DFT results

1. TiVW4N6 (Pm), O_N (site 4 of 6), 1 of 12 replaced: r2SCAN+rVV10 density of states within about 0.4 eV of the Fermi level 0.467 states/eV per atom
2. Sc3CoAl5 (Amm2), Co_i^×, supercell size: 36 atoms: HSE06 density of states within about 0.4 eV of the Fermi level 0.354 states/eV per atom
3. Ba2YMoO6 (Fm-3m), Sn_Mo, 1 of 4 replaced: HISS density of states within about 0.4 eV of the Fermi level 0.175 states/eV per atom
4. ZrRuPdGa (I-4m2), Ru_Zr^×, supercell size: 32 atoms: r2SCAN density of states within about 0.4 eV of the Fermi level 0.436 states/eV per atom
5. CaAg2Sn (Pmmn), Sr_Ca, 1 of 8 replaced: PBEsol density of states within about 0.4 eV of the Fermi level 0.264 states/eV per atom
6. Ni4CuIn (F-43m), neutral O interstitial, 24-atom cell: PBEsol (remark: not the ground state; doubtful) density of states within about 0.4 eV of the Fermi level 0.951 states/eV per atom
7. NbSe4 (C2/c), Ta_Nb, 1 of 6 replaced: r2SCAN (remark: doubtful: the cells may differ in a second way, such as a distortion that only some of them made, so their differences needn't come from the stated change) density of states within about 0.4 eV of the Fermi level 0.208 states/eV per atom
8. Zr4Mo4CN7 (Pm), neutral N interstitial, 32-atom cell: r2SCAN density of states within about 0.4 eV of the Fermi level 0.332 states/eV per atom